First-principles data

When BaSrZrWO4N2 (space group Cc) is calculated with r2SCAN+rVV10, the shear modulus is 56 GPa and the Young's modulus is 148 GPa. When NaSr2GdSn12O16 (space group Pm, no. 6) is calculated with HSE06 hybrid DFT, the calculated direct band gap is 2.34 eV. When NaLi4Mg4Zn5BeAl5Te20 (space group P1) is calculated with derived from HSE06, and from the study of doping limits (r2SCAN, against HSE06's band edges), the separation of the n-type and p-type Fermi-level pinning energies is 0.42 eV. We ran r2SCAN meta-GGA on a (0001) slab of NbMo2C2O2 (space group P-3m1, no. 164) and found that its work function φ is 6.98 eV. We ran r2SCAN meta-GGA on RbAlO2 (space group I-42d) and found that its calculated bandgap is 4.75 eV. We ran r2SCAN+U on LaMn2AuTe2O12 (space group P-1, no. 2) and found that its shear modulus is 31 GPa and its Young's modulus is 81 GPa. We ran r2SCAN meta-GGA on Zr32BC24N7 (space group P4/mmm, no. 123) and found that its average volume per atom is 12.9 Å^3/atom. We ran r2SCAN meta-GGA on a (21-31) slab of BaNiCu4 (space group P-6m2, no. 187) (spin-restricted) and found that its γ_surf is 1.00 J/m2.